DFT results

compound	space group	case	functional	remark	ΔHf [eV/atom]	expt.
InIr4Zr	#216	-	LDA	-	-0.32	-
Mo2S3Se	Pmm2	-	PET-MAD-S 1.6+D3(BJ) (machine-learned potential)	-	-0.99	-
ferroelectric LiNbO3	#161	starting from the monoclinic Cc structure	PBEsol	doubtful: it includes the strain energy of another functional's geometry	-2.55	formation enthalpy -1365.2 kJ/mol (hexagonal, 298 K)
In4PAs2Sb	Pm	-	PET-MAD-S 1.6 (machine-learned potential)	-	-0.32	-
BaMoSe4	#88	-	WC	-	-0.82	-
GeNi3PtSi3	#6	-	PET-OMat-S (machine-learned potential)	-	-0.46	-
SnGeSe2	Pm	-	PET-OMat-S (machine-learned potential)	-	-0.33	-
NbSi6Ta2	#12	-	LDA	doubtful: it includes the strain energy of another functional's geometry	-0.49	-
BHg3V5	#193	-	PBE	-	0.22	-
HfO6Pb2Ti	#123	-	MACE-MPA-0 (machine-learned potential)	-	-2.56	-
CdO7PbSi2	#5	-	revPBE	-	-1.70	-
Ge4SiSn	#156	-	MACE-MPA-0 (machine-learned potential)	-	0.05	-
CdCu2Se4Si	#82	-	PBEsol	-	-0.35	-
Fe4C	Pm-3m	spins ferromagnetic	rSCAN	doubtful: it includes the strain energy of another functional's geometry	0.25	-
ordered Hf0.5Zr0.5N	#12	C2/m site ordering	PBE	doubtful: it includes the strain energy of another functional's geometry	-1.85	-
ordered TiSe1.5Te0.5	#164	-	rSCAN	doubtful: it includes the strain energy of another functional's geometry	-1.13	-